{"formula": "Ge3SeSnTe3", "sg": "R3m, no. 160", "xc": "HSE06 hybrid DFT", "calculated electronic band gap [eV]": 0.74}
{"formula": "AuCu3Pd", "sg": "C2/c, no. 15", "case": "strained +4.5% in shear between [010] and [100]", "xc": "DFT (PBEsol)", "calculated electronic band gap [eV]": 0.00}
{"formula": "C2H4P4", "sg": "Cc, no. 9", "xc": "rVV10", "calculated electronic band gap [eV]": 1.24}
{"formula": "CaGa6Pt", "sg": "P4/mmm, no. 123", "case": "ε_biax = -1% in the (001) plane", "xc": "vdW-DF-C09", "calculated electronic band gap [eV]": 0.00}